Within r²SCAN, cubic Pd₅Se₈ in F4̄3m, no. 216 is found to have a bulk modulus of 62 GPa.
Within r²SCAN, TiCoNi2 in Amm2 is found to have a bulk modulus of 203 GPa.